Compound  System  Method  Remark  EB(Mg 2p3/2) (adsorbate-free surface E_vac = 0, calibrated to one experimental line) [eV]
MgO(111) (hydroxylated, bridging OH: 13.1 nm⁻²)  surface Mg atom (bonded to 5 O, and to O of the adsorbate; 1.1 Å below the adsorbate-free surface's top heavy atom; one of 3 alike) beside the adsorbed product of the step OH* + CF3COOH → O2CCF3* + H2O, coverage 1.09 per nm²  r²SCAN ΔSCF on r²SCAN+rVV10 geometries  its lab check passed, but had no case like this; its calibration, in a metal, may not carry over; the product may have lower forms  51.93